Computed values

Formula & Space group & System & Method & Shortest interatomic distance involving Nb [angstrom] \\
\hline
monoclinic NbHf & C2/m & - & DFT-PBEsol & 2.815 \\
monoclinic Nb$_{2}$O$_{5}$ (niobia) & P2/m & - & DFT-r2SCAN & 1.900 \\
monoclinic Ti$_{3}$NbO$_{8}$ & C2/m & - & DFT-r2SCAN & 1.993 \\
NbAs2 & C2/m & started as C2 & DFT-PBE & 2.679 \\